monoclinic Mg₂CdZn₃O₆ (C2, monoclinic) / MACE-MPA-0 (machine-learned potential) / energy of formation -1.88 eV per atom
hexagonal HfMnGe(101̄0) surface (P6̄2m, hexagonal), 17.0 Å film / SevenNet-0 (machine-learned potential) / surface energy 1.92 J/m²
rhombohedral Sc₄Sb₃AsSe₈Te₄ (R3m, rhombohedral) / r²SCAN+D3(BJ) / volume 26.6 Å³ per atom
monoclinic Na₄Mg₄Sb₃P (Cm, monoclinic), neutral Na vacancy defect (site 4 of 4), 48-atom cell, from the pure elements / DFT (PBEsol) / defect formation energy 1.62 eV